ScInO3 [R3c, #161], at 6 gigapascals by HSE → calculated minimum vertical band gap 4.636 eV
protactinium(IV) bromide (PaBr4) [I41/amd, #141] by r²SCANh+D4 → maximum local spin moment 0.956 Bohr magnetons
In3GaO6 [R3], -3% biaxial strain in the (0001) plane by GGA-PBEsol (remark: doubtful) → strain-induced change in total energy 24.52 meV/atom
ordered W0.5Mo0.5 [P4/mmm, #123], cell parameters taken from WRu by PBE+SOC → mean density of states in a window of roughly ±0.2 eV centred on EF 1.070 states/eV per atom, average band velocity magnitude at EF 4.859 10⁵ m/s
NaLaHf2O6 [P4/mmm, #123], at 9 gigapascals by PBE0@PBE → calculated band gap 6.1 eV
SrCoNO2 [P4/mmm, #123] by WC → mean density of states in a window of roughly ±0.2 eV centred on EF 0.709 states/eV per atom
ordered Hf0.75Ti0.25O2 [I-42m, #121], -1.2% uniaxial deformation along [110] by GGA-PBE (remark: doubtful) → electron effective mass 2.87 m₀
K3NbO8 [I-42m], -2% biaxial strain in the (110) plane by GGA-PBEsol → length of lattice vector a 6.784 angstrom, c-axis lattice parameter 7.609 angstrom, density 3.210 g/cm3, avg. NN distance rNN 1.823 angstrom, minimum distance from O to its nearest neighbors 1.486 angstrom, distance from O to its farthest first-shell neighbor 1.487 angstrom [lab value: unstrained K3NbO8 (K3CrO8 type, I-42m): a = 6.79, c = 7.88 Å]
ordered Ge1.5Si1.5N4 [C2, #5], +2.4% uniaxial deformation along [001] by HSE03 → calculated minimum vertical band gap 4.348 eV
CoCrS2Br2, two-dimensional crystal by optB86b-vdW → calculated band gap 0.0 eV
gamma-GaSe [R3m], -1.2% biaxial strain in the (0001) plane by rev-vdW-DF2 → lowest Γ-point phonon frequency excluding acoustic modes (imaginary reported as negative) 52.85 1/cm
cubic strontium titanium oxide by HSE → calculated band gap 3.2 eV [lab value: band gap 3.2 eV (bulk)]
Fe2Co2Ni [I4mm, #107], under +2.4% shear between [110] and [001] by GGA-PBEsol → net spin moment 1.8 μ_B/atom
ordered Hf0.2Zr0.8O2 [I4/m, #87] by PET-OMat-S+D3(BJ) (machine-learned potential) → average volume per atom 11 Å³ per atom
ScGe2SbTe5 [P3m1, #156], +2.4% (0001) biaxial strain, out-of-plane dimension fixed by HSE → calculated minimum vertical band gap 0.757 eV
Li2AuAgSn2 [P-6m2], -2% biaxial strain in the (0001) plane by RPBE+D3 → mean density of states in a window of roughly ±0.2 eV centred on EF 0.272 states/eV per atom, strain-induced change in total energy 8.718 meV/atom, average in-plane stress (tensile positive) -3.644 GPa